Y₂Ca₃C₁₀ (C2/m, #12)
functional: r2SCAN meta-GGA
plasma energy (minimum over polarisation directions): 2.62 eV
ratio of the second-largest to the largest principal plasma energy: 0.98
solar absorptance of a flat surface: 51 %
visible light transmittance of a film 10 nm thick: 91 %
localized surface plasmon resonance quality factor −ε_1/ε_2 at 633 nm: 1.11
633 nm reflectivity: 46 %

GaGe₂AsTe₆ (R3, #146), temperature: 600, bands: hse06, carriers: holes, doping: 19
functional: AMSET without the carriers' screening of phonons (r²SCAN's bands fitted to HSE06's, with spin-orbit coupling)
AMSET-predicted Seebeck coefficient α at n_h = 10¹⁹ cm⁻³ and T = 600 K: 372 uV/K

ScTaO4 (I41md)
functional: r2SCAN meta-GGA
r2SCAN electronic dielectric constant: 4.78

Re₂C (P6₃/mmc, #194)
functional: r²SCAN+rVV10
density: 18.41 g/cm^3
E_hull (compound itself excluded from the hull): 234 meV per atom
cohesion energy: 7.77 eV/atom
DOS(E_F): 0.32 per eV per atom

NaVO3 (Cc)
functional: a fit to the RPA's screening (on r²SCAN's bands)
range-separation parameter of the model dielectric function: 1.36 Å⁻¹

SnY₂S₄ (R-3m, #166)
functional: r2SCAN meta-GGA
net magnetization: 0.00 μB/atom

TiNbO4 (P21212)
functional: r2SCAN meta-GGA
net magnetization: 0.17 μB/atom

BeZr₄SiB₆ (Pmm2, #25)
functional: r2SCAN meta-GGA
atomic volume: 11.3 A^3/atom

Sn₂Cu₂Pt₈Y₅Lu₅Sb₈ (I-4, #82), temperature: 300
functional: r2SCAN meta-GGA
four-phonon contribution to the total scattering rate of heat-carrying phonons at room temperature (BTE, r2SCAN): 3.0 %
phonon mean free path at which the normalized cumulative κ_L reaches 0.5 (BTE with r2SCAN, T = 300 K): 97.2 nm

InN (F-43m, #216)
functional: r²SCAN+rVV10
ΔH_f: -0.14 eV/atom
observed: InN (P63mc): formation enthalpy = -4.2 kcal/mol (298 K)

CuAu-ordered AlGaN₂
functional: r2SCAN meta-GGA
ΔH_f: -1.12 eV/atom

Ge₅P₆Se₅ (Pm, #6)
functional: r²SCAN+rVV10
ΔH_f: -0.11 eV/atom

GaCoB₂O₆ (C2/c, #15)
functional: r²SCAN+U
net magnetization: 0.00 μB/atom

CoCuBe6 (Fm-3m)
functional: r2SCAN meta-GGA
net magnetization: 0.13 μB/atom

Be₂PoSe (I-42d, #122)
functional: HSE06 hybrid DFT
calculated band gap: 2.49 eV

In₆BeAs₄Se₄ (P-42m, #111)
functional: r²SCAN+rVV10
net magnetization: 0.00 μB/atom

GaAs₃ (R3m, #160)
functional: r²SCAN+rVV10
net magnetization: 0.00 μB/atom

Hf₃CaB₈ (P6/mmm, #191), spin-orbit: if heavy
functional: Ziman's formula (on r²SCAN's electron-phonon coupling, with PBEsol's spin-orbit correction)
phonon-limited temperature coefficient of resistivity α (300 K): 0.529 % per K

VCu₂AgSe₄ (P-42m, #111)
functional: r2SCAN meta-GGA
K_0: 33 GPa

WTiN₂ (P6₃/mmc, #194), (10-10)-oriented surface
functional: GGA-PBEsol
work function Φ: 3.93 eV

Be₂PN₃ (Imm2, #44)
functional: HSE06 hybrid DFT
net magnetization: 0.00 μB/atom

β-B₂O₃
functional: DD-RSH-CAM
calculated DD-RSH-CAM E_g(min. direct) − E_g(fundamental): 0.19 eV

TiZr₂Sc₅N₈ (R-3m, #166)
functional: r²SCAN, from the optical spectrum
ħω_p (Drude): 4.69 eV

Sc₂NaAsS₂ (R-3m, #166)
functional: the study of doping limits (r²SCAN, against HSE06's band edges)
E_pin(p-type) − E_VBM: -0.12 eV
depth of the n-type pinning level below the bottom of the conduction band: -0.65 eV

GaPr₄La (P-3m1, #164)
functional: r2SCAN meta-GGA
rigidity modulus: 17 GPa
tensile modulus: 43 GPa

beta-HfSrS₃, gap: G0W0, wavelength: 248, thickness: 500
functional: G₀W₀@r²SCAN
calculated G₀W₀ quasiparticle gap to which the spectrum is aligned: 2.67 eV

Pd2CuSn (P4/mmm), spin-orbit: if heavy
functional: Ziman's formula (on r²SCAN's electron-phonon coupling, with PBEsol's spin-orbit correction)
r2SCAN phonon-limited temperature coefficient of resistivity α at room temperature with any correction for spin-orbit coupling: 0.346 % per K

La₂GeP₂O₂ (P-4m2, #115)
functional: r²SCANh
calculated band gap: 0.96 eV

BeMoO4 (I-4), (123) surface
functional: r2SCAN meta-GGA
specific surface energy: 0.44 J/m²

AlBeB (F-43m, #216)
functional: HSE06 hybrid DFT
calculated band gap: 0.24 eV

SnY₂SbTe₃ (R3m, #160), (0001)-oriented surface
functional: r²SCAN+rVV10
specific surface energy: 0.15 J/m²

BaB6 (Pm-3m)
functional: time-dependent r²SCAN
energy of the dominant peak in the electron energy-loss spectrum from time-dependent DFT: 26.3 eV